Simulation summary

Task: estimate the AM05 result for Au₃AgZn₄ (space group #166).
Answer: density of states within about 0.2 eV of the Fermi level 0.236 states/eV per atom

Task: estimate the DFT (PBEsol) result for Ba2CuO3 (space group Immm) (+1% uniaxial strain along [001]).
Answer: density of states within about 0.2 eV of the Fermi level 0.117 states/eV per atom, energy relative to the unstrained cell 0.651 meV/atom and uniaxial stress, positive in tension 1.239 GPa